Calculated properties

* tetragonal Hg₃BeSe₄ [I-42m, no. 121]: G₀W₀@r2SCAN onset of fast impact ionization (II) by conduction electrons in one-shot GW 6.5 eV, onset of fast hole impact ionization (II) in one-shot GW 3.8 eV, G0W0 electron lifetime at 15 eV above the CBM 0.67 fs, calculated G0W0 quasiparticle gap used in the ionisation rate calculation 0.75 eV